CsRh2As2 (I4/mmm) by r²SCAN+rVV10 -> average volume per atom 23.4 Å^3/atom
CoTi3Zn2Zr3 (P-62m) by PBE -> average volume per atom 17.9 Å^3/atom
AgBiCa (P6_3mc) by HSE06+D3 -> average volume per atom 24.8 Å^3/atom
Ag2F7K (C2) by r²SCAN -> average volume per atom 15.8 Å^3/atom